Simulation summary

When the etch step (*Ge)2(*SiH)Ge• + SF4(g) → (*Ge)2(*SiH)GeF + SF3(g) (the dangling bond taking F from SF4) on Si0.5Ge0.5(100)(2×1) with two H per dimer (one on each atom) (periodic slab with a lateral area of 1.22 nm²) is calculated with r²SCAN+rVV10 (remark: one random arrangement of the alloy), the Ge-F distance at the transition state (a bond that the reaction forms) is 2.27 Å, the fluorine–sulfur separation in the transition state for the bond that breaks is 1.90 Å and the TS imaginary frequency (lower bound) is 271 cm^-1.